formula & system & functional & remark & removal energy (at the easiest site found, with any ligands taken from the surface) [eV] \\
\hline
initially bare Pt(111), after adsorbing 3.7 O per nm² & removal of one surface atom as Pt(g), 0.80 nm² cell & r2SCAN+rVV10 & not checked against measurements; an upper bound & 7.09 \\
Mo(110)-(2×1)-O (0.5 ML, threefold hollow sites) after adsorption of 10.7 F atoms/nm² & removal of one surface atom as MoOF4(g), cell area 1.12 nm² & rev-vdW-DF2//r2SCAN+rVV10 & not checked against measurements; a rebuilt layer, which a real surface needn't reach; an upper bound & 1.82 \\
initially clean RuAl(110) after adsorption of 12.0 Cl atoms per nm² & removal of one surface atom as AlCl3(g), cell area 1.00 nm² & rev-vdW-DF2//r2SCAN+rVV10 & not checked against measurements; a rebuilt layer, which a real surface needn't reach; an upper bound; r2SCAN+rVV10's magnetism here may be an artefact & 0.96 \\
initially unpassivated copper (111) surface with bromine adsorbed to an areal density of 18.2 atoms/nm² & removal of one surface atom as CuBr2(g), cell area 0.66 nm² & RPBE//r2SCAN+rVV10 & not checked against measurements; a rebuilt layer, which a real surface needn't reach; an upper bound & -0.76 \\
F adsorbed on clean Si(100)-p(2×2) with tilted dimers, 8.5 atoms/nm² & removal of one surface atom as SiF2(g), cell area 1.18 nm² & rev-vdW-DF2//r2SCAN+rVV10 & not checked against measurements; a rebuilt layer, which a real surface needn't reach; an upper bound & 2.64 \\
4H-SiC(0001), with one H on each top Si atom, after adsorbing 6.1 H per nm² & removal of one surface atom as SiH4(g), cell area 0.98 nm² & r2SCAN+rVV10 & not checked against measurements; a rebuilt layer, which a real surface needn't reach; an upper bound; on the hexagonally stacked one of this polytype's two terraces & 2.81 \\
α-Al2O3(0001) (initially bare) at a coverage of 10.2 HF/nm² & removal of one surface atom as AlF3(g), cell area 1.37 nm² & rev-vdW-DF2//r2SCAN+rVV10 & not checked against measurements; a rebuilt layer, which a real surface needn't reach; an upper bound & 3.20 \\
initially bare amorphous HfO2, after adsorbing 10.0 HBr per nm² & removal of one surface atom as H2O(g), 1.20 nm² cell & r2SCAN+rVV10 & not checked against measurements; a rebuilt layer, which a real surface needn't reach; an upper bound; one patch of a glass that a learned potential made & 1.13 \\
rearranged configuration of a-SiO2 with surface OH after HF adsorption at 2.8 molecules/nm² & removal of one surface atom as SiF4(g), cell area 1.45 nm² & HSE06//r2SCAN+rVV10 & not checked against measurements; a rebuilt layer, which a real surface needn't reach; an upper bound; one patch of a glass that a learned potential made & 10.35 \\
rearranged form of fluorinated rutile TiO2(110), with terminal F and bridging F, after adsorbing 3.5 HF per nm² & removal of one surface atom as TiF4(g), 1.15 nm² cell & rev-vdW-DF2//r2SCAN+rVV10 & not checked against measurements; a rebuilt layer, which a real surface needn't reach; an upper bound; sensitive to the slab's thickness & 1.09 \\
HF-covered AlN(10-10) (3.2 HF/nm², initially bare) & removal of one surface atom as NH3(g), cell area 0.93 nm² & rev-vdW-DF2//r2SCAN+rVV10 & not checked against measurements; an upper bound & 5.96 \\
reconstructed fluorinated (010) surface of β-Ga2O3, with F in terminal and bridging sites, following adsorption of 1.5 HF per nm² & removal of one surface atom as GaF3(g), cell area 1.37 nm² & rev-vdW-DF2//r2SCAN+rVV10 & not checked against measurements; a rebuilt layer, which a real surface needn't reach; an upper bound & 3.27 \\